DFT results

1. OH-terminated a-MoO3 (4.1 OH/nm²) as a model for molybdenum native oxide, reaction O-H* + RuCp2 → O-Ru(C5H5)* + CpH (RuCp2 = bis(cyclopentadienyl)ruthenium), 1.46 nm² cell: HSE06-D3(BJ)//r²SCAN+rVV10 (remark: not checked against measurements; its electronic state is in doubt; one patch of a glass that a learned potential made) reaction energy (from the separated reactants to the separated products) 0.53 eV
2. bare W(110), reaction C8H17S* → C8H17* + S* at a full inhibitor layer of 1-octanethiol (bound by OctSH → C8H17S* + ½ H2; 6.1 per nm²), 1.48 nm² cell: RPBE//r²SCAN+rVV10 (remark: r2SCAN+rVV10 missed its lab check on layers' densities and losses; the products may lie far above their lowest places) reaction energy (to the adsorbed products) 0.48 eV
3. fluorine-functionalized amorphous HfO2 at a coverage of 6.7 F/nm², reaction [C6H7N]* + HfCl4 → [C6H7N]·HfCl4 at a full inhibitor layer of aniline (bound by aniline → aniline*; 3.3 per nm²), 1.19 nm² cell: HSE06-D3(BJ)//r²SCAN+rVV10 (remark: not checked against measurements; one patch of a glass that a learned potential made; the slab has a lower form) reaction energy (from the separated reactants to the adsorbed products) -0.54 eV, reaction energy (from the separated reactants to the separated products) 0.87 eV
4. bare (0001) face of ruthenium, reaction HfCl4 → HfCl4* (between the inhibitors) at a full inhibitor layer of butyltrihydroxysilane (bound by Si(nBu)(OH)3 → SiC4H11O3* + ½ H2; 5.1 per nm²), less one molecule per cell,, 1.57 nm² cell: rev-vdW-DF2//r²SCAN+rVV10 (remark: not checked against measurements; the reference layer relaxed to a lower form) reaction energy (from the separated reactants to the adsorbed products) -1.36 eV
5. bare (110) face of molybdenum, reaction ZnEt2 → ZnEt* + Et* (ZnEt2 = diethylzinc) at a full inhibitor layer of butanethiol (bound by BuSH → C4H9S* + ½ H2; 5.9 per nm²), less one molecule per cell,, 1.54 nm² cell: rev-vdW-DF2//r²SCAN+rVV10 (remark: not checked against measurements) reaction energy (from the separated reactants to the adsorbed products) -1.17 eV
6. TiN(111) covered by a complete O layer continuing the N sublattice, with H on one third of the O atoms, reaction O-H* + Hf(MeCp)2Me2 → O-Hf(MeCp)Me2* + MeCpH (Hf(MeCp)2Me2 = dimethylbis(methylcyclopentadienyl)hafnium), 1.62 nm² cell: optB88-vdW//r²SCAN+rVV10 (remark: not checked against measurements) reaction energy (from the separated reactants to the separated products) -1.00 eV
7. methylated amorphous SiO2 (a model of SiOCH), with 2.8 Si-CH3 and 1.4 OH per nm², carrying the product of O-H* + Mo(PhEt)2 → O-Mo(PhEt)(PhEt·H)*, reaction Mo(PhEt)(PhEt·H)* + H2 → Mo(PhEt·H)(H2)* + PhEt (with the co-reactant's H-H bond parted), 1.45 nm² cell: ωB97M-V//r²SCAN+rVV10 (remark: not checked against measurements; one patch of a glass that a learned potential made; the precursor's own reaction is doubtful; the slab may have a lower form) reaction energy (from the separated reactants to the adsorbed products) 0.08 eV, reaction energy (from the separated reactants to the separated products) 0.73 eV, desorption energy of the gaseous product 0.65 eV
8. Si0.5Ge0.5(100)(2×1) at 1 ML H coverage (one H on each dimer atom), reaction Si-H* + RuO4 → Si-(RuO4·H)*, 1.22 nm² cell: r²SCAN+rVV10 (remark: not checked against measurements; one random arrangement of the alloy) reaction energy (from the separated reactants to the adsorbed products) -2.94 eV